Computed values

Q: What does DFT (LDA) give for In3Al4P3As4 (space group R3m) (+1.6% uniaxial strain along [0001], other dimensions held)?
A: The calculated band-gap energy is 0.6 eV.